Calculated properties

* MnFeNi14 (space group P4/mmm): r2SCAN mean Bader atomic volume of manganese 9.8 Å^3, mean Bader atomic volume of iron 10.1 Å^3, mean Bader atomic volume of nickel 10.9 Å^3